rhombohedral LiSbS2(13-44) in #148 (0.333333 Li (out of LiSbS2) termination above Li0.666667SbS2 (out of LiSbS2) and LiSbS2, from the bulk band edges) was studied in HSE06, where its electron affinity equals 3.62 eV. Within r2SCAN, triclinic BaRe2O8·H2O(001) in #2 (O termination above O, O and Re, from the bulk band edges) is found to have an electron affinity of 3.27 eV. sulvanite Cu3NbTe4(100) in #215 (half a layer of Cu termination above 2 Te, from the bulk band edges) was studied in HSE06, where its electron affinity equals 3.25 eV. triclinic Tl4Nb2S11(001) in #2 (S termination above Tl, from the bulk band edges) was studied in r2SCAN+rVV10, where its electron affinity equals 3.83 eV. monoclinic La3CuO6(001) in #10 (half a layer of LaO2 termination above La, from the bulk band edges) was studied in r2SCAN, where its electron affinity equals 4.16 eV. The (011) facet of triclinic nickel(II) hexafluoroantimonate (NiSb2F12) in #2 (F termination above F and F, from the bulk band edges) was studied in HSE06, where its electron affinity equals 5.69 eV. The (112) surface of cristobalite-type BPO4 in I-4 (ending in half a plane of O over 2 O and BP, from the bulk band edges) was studied in HSE06, where its electron affinity equals 1.93 eV. Within HSE06, trigonal La3Ga5HfO14(10-10) in #150 (O termination above GaO, from the bulk band edges) is found to have an electron affinity of 2.06 eV.